Simulation summary

[rev-vdW-DF2] the reaction Al(CH3)2Cl* + TiI4* → Al(CH3)2ClI* + TiI3* on Al-terminated Al3Ti(110) (remark: this method puts whole depositions too far uphill; an adsorbate has partly split): reaction energy with each species adsorbed separately = -0.07 eV
[optB88-vdW//rev-vdW-DF2] the reaction Ru(acac)2(CO)2* → Ru(acac)2(CO)* + CO* on Al-terminated RuAl(100), acac: acetylacetonate (remark: this method puts whole depositions too far uphill): reaction energy with each species adsorbed separately = -1.14 eV